MgCdZnO3 (magnesium cadmium zinc oxide) [P3m1] was studied in GGA-PBEsol, where its average electron effective mass equals 0.16 m₀. Within r²SCAN, BaTiWO6 (barium titanium tungsten oxide) [P312] (remark: doubtful) is found to have an average electron effective mass of 2.30 m₀. La4S3Sb2 [P-3m1] was studied in rVV10, where its average electron effective mass equals 0.61 m₀. Ge2Si3Sn [Imm2] was studied in AM05 (remark: doubtful: the gap is so narrow that the bands may be inverted), where its average electron effective mass equals 0.26 m₀. Within r²SCAN, Sc3GaAl2N6 [P3m1] is found to have an average electron effective mass of 1.14 m₀. AsCsN2 [Fd-3m] was studied in DFT-LDA (remark: doubtful: the gap is so narrow that the bands may be inverted), where its average electron effective mass equals 0.21 m₀. Within BEEF-vdW, Zn2HgAsI3 [Pm] is found to have an average electron effective mass of 0.14 m₀. BePb4SSe4 [R3m] was studied in r²SCAN, where its average electron effective mass equals 0.72 m₀. CsRbLi4As2 (cesium rubidium lithium arsenide) [Pmm2] was studied in MVS, where its average electron effective mass equals 0.32 m₀. Sr3CaS2O2 [P4/mmm] was studied in rSCAN, where its average electron effective mass equals 0.43 m₀. O7Si2VZr [C2] was studied in GGA-PBEsol, where its average electron effective mass equals 1.74 m₀. Ca4SnTe5 [I4/mmm] was studied in r2SCAN+SOC, where its average electron effective mass equals 0.11 m₀. Within SCAN, AgRhS2 (silver rhodium sulfide) [P3m1] is found to have an average electron effective mass of 0.32 m₀. Within rev-vdW-DF2, Li2TiI6 (lithium titanium iodide) [R-3] (remark: doubtful) is found to have an average electron effective mass of 1.65 m₀. Within r²SCAN, Sc2GaAlN4 (scandium gallium aluminum nitride) [C2/m] (remark: doubtful) is found to have an average electron effective mass of 0.46 m₀. Within GGA-PBEsol, Al2As3Ga4P3 [P-4m2] is found to have an average electron effective mass of 0.30 m₀. CaAlBiO (calcium aluminum bismuth oxide) [P63mc] was studied in SOGGA11, where its average electron effective mass equals 0.18 m₀. K2YBiSe3S [Pm] was studied in HSE, where its average electron effective mass equals 0.34 m₀. Cd4SSeTe2 [P-42m] was studied in r²SCAN, where its average electron effective mass equals 0.10 m₀. Within GGA-PBEsol, RbKBaSrI6 [R3] is found to have an average electron effective mass of 0.33 m₀. Within HLE16, CaMg5N4 (calcium magnesium nitride) [C2] is found to have an average electron effective mass of 0.23 m₀. GeHgP4SnZn [I-4] was studied in SG4, where its average electron effective mass equals 0.05 m₀. KMg2Cd2As3 (potassium magnesium cadmium arsenide) [R-3m] was studied in HSE, where its average electron effective mass equals 0.09 m₀. Within DFT-LDA, ILiMgTe [R3m] is found to have an average electron effective mass of 0.21 m₀.